Formula  Space group  Functional  Average electron effective mass [m₀]
monoclinic Li4GaCr3O8  P2/m  r2SCAN+U  4.50